epsilon-OTi was studied in r²SCAN, where its density equals 5.17 g/cm³, its energy above competing phases equals -84 meV/atom, its cohesive energy equals 6.57 eV/atom and its states at Fermi level equals 0.09 per eV per atom. Measurements on OTi (phase not stated) find a density of 4.95 g/cm³ (298 K) and a cohesive energy of 1238.8 kJ/mol (enthalpy of atomisation at 298.15 K).
Within r2SCAN+rVV10, monoclinic Cu<sub>2</sub>S<sub>4</sub>Se (space group #4) is found to have a density of 3.76 g/cm³, an energy above competing phases of 111 meV/atom and a cohesive energy of 3.40 eV/atom.
Ba2Mo5O6N3 (space group P-4m2) was studied in r²SCAN, where its density equals 7.35 g/cm³, its cohesive energy equals 5.79 eV/atom and its states at Fermi level equals 0.34 per eV per atom.
monoclinic Se<sub>2</sub>W (space group #12) was studied in r2SCAN+rVV10, where its density equals 8.86 g/cm³, its energy above competing phases equals 96 meV/atom, its cohesive energy equals 5.12 eV/atom and its states at Fermi level equals 0.14 per eV per atom. As measured, Se2W (P63/mmc) has a cohesive energy of 5.13 eV per atom (heats of formation). As measured, Se2W (hexagonal, P63/mmc) has a density of 9 g/cm³.
Within r²SCAN, hexagonal Ga<sub>3</sub>Hf<sub>5</sub> (space group #193) is found to have a density of 11.74 g/cm³, an energy above competing phases of -13 meV/atom, a cohesive energy of 5.55 eV/atom and a states at Fermi level of 0.67 per eV per atom.
Within r²SCAN, cubic CdCu<sub>4</sub>Y (space group #216) is found to have a density of 8.26 g/cm³, a cohesive energy of 3.71 eV/atom and a states at Fermi level of 0.424 per eV per atom.
tetragonal Cs<sub>2</sub>NaSe<sub>2</sub> (space group #139) was studied in PBE, where its density equals 3.83 g/cm³, its energy above competing phases equals 42 meV/atom and its cohesive energy equals 2.57 eV/atom.
Yb3VO5 (space group P4/ncc) was studied in r2SCAN+U, where its density equals 8.70 g/cm³, its energy above competing phases equals 132 meV/atom and its states at Fermi level equals 1.32 per eV per atom.
B-Nb<sub>2</sub>O<sub>5</sub> (space group #15) was studied in PBE, where its density equals 5.05 g/cm³, its energy above competing phases equals 22 meV/atom and its cohesive energy equals 6.87 eV/atom. Experiment gives Nb2O5 (C2/c) a density of 5.29 g/cm³ (B, X-ray). Experiment gives Nb2O5 (phase not stated) a cohesive energy of 6.79 eV per atom.
triclinic Na<sub>6</sub>O<sub>7</sub>Si<sub>2</sub> (space group #1) was studied in r²SCAN, where its density equals 2.65 g/cm³, its energy above competing phases equals 33 meV/atom and its cohesive energy equals 4.73 eV/atom.
K3SbO4 (space group I-42m) was studied in r²SCAN, where its density equals 3.11 g/cm³ and its cohesive energy equals 3.74 eV/atom.
Within PBE+U, rock-salt CoO (space group Fm-3m) is found to have a density of 6.23 g/cm³. In the lab, CoO (Fm-3m) shows a density of 6.45 g/cm³ (cubic, 298 K).
rhombohedral GeH<sub>3</sub>Na (space group #160) was studied in r²SCAN, where its density equals 2.22 g/cm³, its energy above competing phases equals 71 meV/atom and its cohesive energy equals 2.44 eV/atom.
Within r²SCAN, orthorhombic CuF<sub>7</sub>GaNa<sub>2</sub> (space group #74) is found to have a density of 3.82 g/cm³, an energy above competing phases of 14 meV/atom and a cohesive energy of 4.04 eV/atom.
hexagonal Mn<sub>3</sub>Pt (space group #194) was studied in r²SCAN, where its density equals 10.27 g/cm³, its cohesive energy equals 4.30 eV/atom and its states at Fermi level equals 0.478 per eV per atom.
Within r2SCAN+rVV10, LaPtAu (space group C2/m) is found to have a density of 13.07 g/cm³, an energy above competing phases of 22 meV/atom, a cohesive energy of 5.71 eV/atom and a states at Fermi level of 0.53 per eV per atom.